crystal, system, method, remark, E_seg relative to a substitutional site in bulk RuAl (negative if bound) [eV]
Al on the Ru sublattice at the Σ9 (221)[1-10] symmetric tilt GB of CsCl-ordered RuAl, "substitutional at Ru, d = 2.9 Å from the GB plane, antisite coverage 1 per 0.80 nm²", r2SCAN meta-GGA, not checked against measurements, -0.67